Computed values

Crystal & Symmetry & Case & Method & Result \\
\hline
C8H2F4S4 & C2/m & at 4.5 GPa & HSE06+D3 & lattice constant a 9.353 Å; lattice constant b 9.129 Å; lattice constant c 5.667 Å; density 2.078 g/cm³; mean distance to the nearest neighbour 1.386 Å; mean distance from the S site to its first shell of neighbours 1.477 Å \\
trigonal LiAcFeH$_6$ & P3m1 & [0001] axis strained uniaxially by -1.5% & HSE & lattice constant a 4.802 Å; lattice constant c 4.404 Å; density 5.585 g/cm³; mean distance to the nearest neighbour 1.747 Å; shortest distance from Li to its first shell of neighbours 1.974 Å; longest distance from Li to its first shell of neighbours 1.974 Å \\